Compound, Symmetry, Case, Functional, Remark, Result
m-HfO₂, -, "vanadium-on-hafnium substitution, most stable geometry for each charge state", HSE06 hybrid DFT, the supercell may bias an open shell's anisotropy; not checked against measurements, "change in formation energy at a hydrostatic volume change of -1.5% (charge -1, Fermi level at the valence band top) -46 meV; change in formation energy at a hydrostatic volume change of +1.5% (charge -1, Fermi level at the valence band top) 64 meV; change in formation energy at -2% biaxial strain in the (001) plane (charge -1, Fermi level at the valence band top) -51 meV; change in formation energy at +2% biaxial strain in the (001) plane (charge -1, Fermi level at the valence band top) 50 meV; change in formation energy at -1% strain under uniaxial stress along [100] (charge -1, Fermi level at the valence band top) 28 meV; change in formation energy at +1% strain under uniaxial stress along [100] (charge -1, Fermi level at the valence band top) -24 meV"
polar orthorhombic ZrO₂ (space group Pca2_1) with 6.25% of the cations replaced by Y and 6.25% by Nb, -, "zero external stress, single Zr₂₈Y₂Nb₂O₆₄ SQS cell, concerted ferroelectric switching by O migration across the cation layers via Pbcm", r2SCAN+rVV10, not checked against measurements, "switching barrier 122.6 meV per formula unit; energy of the reversed state relative to the start, with the dopants left in place 0.6 meV per formula unit; spontaneous polarization (half the charge switched along c) 66.7 μC/cm²"
rutile SnO₂, -, "N_{O}-Hᵢ complex, charge +1, spin 1/2, about Cs symmetry, nucleus: O with 1 H at 0.98 Å and 3 Sn at 2.16 to 2.24 Å, 2.72 Å from the atom with the most spin", DD-PBE0 on HSE06 geometries, "a lower, rearranged state exists", isotropic ¹⁷O hyperfine coupling a 5.34 MHz; axial ¹⁷O hyperfine coupling b (A∥ = a + 2b) -0.38 MHz; quadrupole coupling eQVzz/h of ¹⁷O -4.78 MHz; net spin on the atom (in its Voronoi cell) -0.004 electrons
tetragonal BaTiO₃(001) film (space group P4mm) between two short-circuited RuO₂-terminated SrRuO₃(001) electrodes, -, "9 cation planes thick, ending in BaO, cubic perovskite SrRuO3 strained to fit the film, abrupt single-domain model, polarity named as it started", RPBE on r2SCAN+rVV10 geometries, not checked against measurements; the film is so thin that its interfaces distort its middle; the film lost most of its polarization as it relaxed, out-of-plane electric field in the film (negative if it opposes the polarization) -0.4 MV/cm
uncovered (0001) face of ruthenium, -, "surface Ru atom (bonded to 9 Ru, and to S of the adsorbate; 0.1 Å above the adsorbate-free surface's top heavy atom; one of 2 alike) beside intact adsorbed EtSH, surface coverage 0.99 nm⁻²", PBEsol ΔSCF on r2SCAN+rVV10 geometries, "its lab check passed, but had no case like this; at best metastable, as a reacted form is lower", "core-level Ru 3d5/2 binding energy (from the Fermi level, calibrated to one measured line) 279.77 eV; core-level Ru 3d5/2 binding-energy shift (relative to the substrate's own line) -0.22 eV"
the reaction SiH3F* → SiH3* + F* on Si-terminated Mo3Si(110), -, -, RPBE//rev-vdW-DF2, -, activation barrier from the adsorbed reactant 0.58 eV; energy of the transition state relative to the gas-phase reactant -0.41 eV
free pair of neutral zinc and zirconium atoms, -, "most stable electronic state found, E = 0 for the dissociated atoms", scalar-relativistic ωB97M-V, not checked against measurements, interaction energy (0.7 Å apart) 572.4 eV; interaction energy (0.8 Å apart) 332.1 eV; interaction energy (0.9 Å apart) 203.5 eV; interaction energy (1 Å apart) 129.4 eV; interaction energy (1.1 Å apart) 84.09 eV; interaction energy (1.2 Å apart) 55.37 eV
Al₇BN₈, "Cm, #8", "Ta_{B} center, atomically ordered alloy", r2SCAN meta-GGA, -, "distance from the Ta atom to its nearest neighbour, N (charge +2) 1.95 Å; displacement of the Ta atom from the lattice site (charge +2) 0.15 Å; distance from the Ta atom to its nearest neighbour, N (charge +1) 1.97 Å; displacement of the Ta atom from the lattice site (charge +1) 0.30 Å; distance from the Ta atom to its nearest neighbour, N (charge 0) 2.08 Å; displacement of the Ta atom from the lattice site (charge 0) 0.36 Å"
oxygen vacancy with incorporated sulfur near the interface between amorphous SiO₂ and the amorphous InGaZnO₄ beneath it, -, 1.3 angstroms inside the InGaZnO₄ (amorphous) from interface 1, HISS, one site in one model; a lower structure may be missing; includes a wider rearrangement of the stack; not checked against measurements, binding energy (positive if bound) relative to a free S atom (charge +2 before and after) 2.03 eV; binding energy (positive if bound) relative to a free S atom (Fermi level at the VBM of amorphous InGaZnO4) 6.23 eV; binding energy (positive if bound) relative to a free S atom (Fermi level at mid-gap of amorphous InGaZnO4) 2.67 eV
amorphous In-Zn-O with In:Zn = 5:1, -, "In atom (bonded to 5 O; 2.85 Å from the defect) at interstitial H (charge +1; as a hydroxyl; nearest metals In at 2.5 Å, In at 2.7 Å, In at 2.8 Å, In at 2.8 Å and In at 2.9 Å)", r2SCAN meta-GGA, "not checked against measurements; a learned potential made the glass; without the cell's charged background, about 0.2 eV higher per unit of positive charge; with the core hole its sign may differ", initial-state In 1s binding-energy shift (relative to its element's mean in the defect-free film) -0.28 eV; initial-state In 1s binding-energy shift (relative to the same atom without the defect) -0.20 eV
elementary step CNH₂* → NH₂* + C* on CoSi(100) with mixed Co/Si termination, -, -, harmonic transition-state theory on rev-vdW-DF2, this method missed its lab check on barriers, log10 of the forward rate constant in s⁻¹ (200 °C) -1.0; log10 of the forward rate constant in s⁻¹ (300 °C) 1.4; log10 of the forward rate constant in s⁻¹ (400 °C) 3.1
Pd₂Si, "P6̄2m, #189", "v_{Pd} center, Pd 3g site", r2SCAN + dilute-defect thermodynamics, "not checked against measurements; the crystal distorts easily, so it may depend on the cell", effective formation energy at low temperature (stoichiometric crystal) 0.96 eV